Simulation summary

Q: What does DFT-PBEsol give for wurtzite AlN in No. 186 (+1% (0001) biaxial strain)?
A: The polycrystalline P-wave velocity is 10.41 km s⁻¹, the transverse sound velocity v<sub>t</sub> of the polycrystalline aggregate is 6.064 km s⁻¹ and the Debye temperature from elastic constants is 911.0 K.
When unstrained AlN (P63mc) is measured, the longitudinal speed of sound is 10.4 km/s and the transverse speed of sound is 6.27 km/s (ceramic, hot pressed, 1% porosity). When unstrained AlN (wurtzite, P63mc) is measured, the Debye temperature is 962 K (for T < 300 K).

Q: What does revPBE give for PtRhCu2 in I-4m2?
A: The electronic density of states near the Fermi level (within about 0.2 eV) is 1.208 states/eV per atom, the average Fermi velocity is 2.010 10⁵ m/s, the spin polarization near the Fermi level is -10.22 % and the largest atomic spin magnetic moment is 0.320 μB.

Q: What does DFT (LDA) give for NbTa2C3 in P-3m1 (remark: doubtful: it includes the strain energy of another functional's geometry)?
A: The heat of formation is -0.7 eV per atom.

Q: What does DFT-PBEsol give for zinc-blende BP in F-43m?
A: The ν (Hill average) is 0.135, the polycrystalline P-wave velocity is 11.35 km s⁻¹, the transverse sound velocity v<sub>t</sub> of the polycrystalline aggregate is 7.371 km s⁻¹ and the Debye temperature from elastic constants is 1065 K.
Experiment gives it a Poisson's ratio of 0.19 and a Debye temperature of 985 K.